Calculated properties

formula & case & theory & remark & energy barrier measured from the isolated adsorbed reactants [eV] \\
\hline
reaction MoH2(EtCp)2* + O* → MoH2(cyclo[C(CHCH3)CHCHCHCH])(EtCp)* + OH* on Mo(110) & - & rev-vdW-DF2 & this method missed its lab check & 1.36 \\
reaction Ru(tmm)* + O* → Ru* + CH2C(CH2)CH2O* on Ru(0001) & tmm: trimethylenemethane & optB88-vdW//rev-vdW-DF2 & the same calculation in rev-vdW-DF2 missed its lab check; the saddle is only one stage's, and another may be higher; a much lower path may exist; DFT didn't follow the whole path & 1.92 \\